First-principles data

transition-state theory on optB88-vdW//r2SCAN+rVV10 gives MoCl5 adsorbed on a full inhibitor layer of pivalic acid (bound by tBuCOOH + OH* → C5H9O2* + H2O; 2.8 per nm²) on amorphous SiO2 with 4.1×10¹⁴ OH/cm² (1.45 nm² cell) (remark: not checked against measurements; one patch of a glass that a learned potential made; the slab has a lower form; with estimated vibrations) a molecular desorption activation energy from the local Arrhenius slope at 400 °C of 1.05 eV, a 250 °C rate constant for desorption as the intact molecule, as log10(k/s⁻¹) of 7.4, a 400 °C rate constant for desorption as the intact molecule, as log10(k/s⁻¹) of 9.7 and a 550 °C rate constant for desorption as the intact molecule, as log10(k/s⁻¹) of 11.1.